At the HSE06 on r2SCAN geometries level, an H atom (of a hydroxyl; nearest O at 0.995 and 1.66 Å; its O has Ga at 1.84 Å (which has 5 O), Zn at 2.00 Å (5 O)) at interstitial H (charge -1; as a hydroxyl; nearest metals Zn at 2.3 Å, Ga at 2.5 Å, Zn at 2.8 Å, Ga at 2.9 Å and Ga at 3.2 Å) in amorphous InGaZnO4 (remark: such values missed their lab check, which had only other elements; a learned potential made the glass; it may ionize in a larger cell; metals trap two of the electrons, and in HSE06 such forms are almost never as stable as charge +1; includes a lasting rearrangement of the glass) shows a quadrupole coupling C_Q of ²H of 0.208 MHz and a field-gradient asymmetry η of 0.09.
According to HISS, a Ga-on-Si substitution complexed with a H interstitial in α-quartz SiO2 (N↑ − N↓ equivalent to 1 μB at q = -1 and 0 μB at q = -2, higher-lying local minimum at q = -1) (remark: one charge is never the lowest (negative U); the pair isn't bound at some charges; one vibration describes it poorly; the carrier moves to other atoms on the way, and a lower barrier may exist; such barriers missed their lab check, and real ones can be far lower) has a Marcus capture barrier (hole capture at charge -2) of 1.37 eV.